Relaxed structures from a DFT study of an adlayer of atomic N on Si/Ti-terminated Ti5Si3(0001)

They can include metastable forms and reference structures, such as a clean host or a free molecule. Learned potentials proposed many of the starting structures, and made any amorphous part.

A slab (N29Si36Ti54, net moment 0.9 μB), relaxed in rev-vdW-DF2 with the first 48 atoms held:
119
Lattice="12.894 0 0 -6.447 11.1665 0 0 0 22.5" pbc="T T F"
Si 6.447 0.807 6
Si 2.525 1.458 6
Si 10.369 1.458 6
Ti 0 1.858 6
Ti 4.838 2.793 6
Ti 8.056 2.793 6
Si 0 4.529 6
Si 3.922 5.18 6
Si 8.972 5.18 6
Ti 6.447 5.58 6
Ti -1.609 6.515 6
Ti 1.609 6.515 6
Si 6.447 8.251 6
Si -2.525 8.902 6
Si 2.525 8.902 6
Ti 0 9.303 6
Ti -4.838 10.237 6
Ti 4.838 10.237 6
Ti 4.298 0 7.276
Ti 8.596 0 7.276
Ti -2.149 3.722 7.276
Ti 2.149 3.722 7.276
Ti -4.298 7.444 7.276
Ti 4.298 7.444 7.276
Ti 1.609 0.929 8.552
Ti 11.285 0.929 8.552
Ti 6.447 1.864 8.552
Si 3.922 2.264 8.552
Si 8.972 2.264 8.552
Si 0 2.915 8.552
Ti 4.838 4.651 8.552
Ti 8.056 4.651 8.552
Ti 0 5.586 8.552
Si -2.525 5.987 8.552
Si 2.525 5.987 8.552
Si 6.447 6.637 8.552
Ti -1.609 8.373 8.552
Ti 1.609 8.373 8.552
Ti 6.447 9.308 8.552
Si -3.922 9.709 8.552
Si 3.922 9.709 8.552
Si 0 10.36 8.552
Ti 4.298 0 9.829
Ti 8.596 0 9.829
Ti -2.149 3.722 9.829
Ti 2.149 3.722 9.829
Ti -4.298 7.444 9.829
Ti 4.298 7.444 9.829
Si 2.541 1.443 10.85
Si 9.005 5.178 10.819
Si 2.501 8.859 10.846
Si 10.374 1.525 11.028
Si 6.46 8.196 11.036
Ti 4.804 2.818 11.058
Si -0.002 4.477 11.062
Si 3.852 5.282 11.062
Si -2.517 8.941 11.08
Ti 4.862 10.249 11.079
Si 6.518 0.694 11.178
Ti -1.574 6.532 11.325
Ti 0.081 1.755 11.424
Ti 6.506 5.501 11.366
Ti 7.99 2.9 11.473
Ti -4.896 10.268 11.567
Ti 1.485 6.562 11.74
Ti 0.059 9.149 11.683
N 6.241 3.65 12.266
Ti 2.353 11.054 12.328
N 6.316 11.092 12.33
Ti 2.238 3.699 12.364
Ti -4.164 7.246 12.496
Ti 4.163 7.695 12.642
Ti 4.202 0.223 12.709
Ti -2.223 3.937 12.7
N -0.171 7.338 12.723
N 7.474 1.307 12.754
N -2.614 5.934 13.002
N 4.015 2.369 13.108
N 4.044 9.855 13.14
N 7.479 6.026 13.185
N 8.99 3.337 13.313
Ti 4.738 4.39 13.421
N 2.577 7.118 13.449
N -3.868 10.726 13.376
Ti 11.256 0.671 13.502
N 1.322 2.289 13.46
N 1.34 9.806 13.547
Ti 6.055 9.48 13.732
Ti 6.037 2.105 13.82
Si -0.258 2.616 14.036
Si 6.042 6.401 14.02
Ti -1.54 8.157 14.033
Si 8.508 1.929 14.181
Ti -0.366 5.736 14.233
Si 2.168 5.662 14.237
N 5.317 7.857 14.244
Si -4.413 9.306 14.159
Si -0.208 10.253 14.165
N 5.302 0.457 14.312
N -1.089 4.009 14.312
N 9.482 0.596 14.437
N 3.003 4.227 14.386
N -3.533 7.926 14.374
Si 2.867 2.515 14.479
Si 2.898 10.042 14.534
Ti 7.666 4.44 14.646
Si -3.109 6.268 14.831
Ti 1.262 0.578 14.874
N 5.748 4.987 14.902
N -0.599 1.234 14.975
Ti 1.329 8.102 15.056
N 7.287 2.522 15.171
N -5.646 9.848 15.17
N -1.53 6.667 15.29
N -0.44 9.017 15.292
N 1.089 6.16 15.415
N 2.588 1.478 15.728
N 8.779 5.312 15.71
N 2.71 9.004 15.795
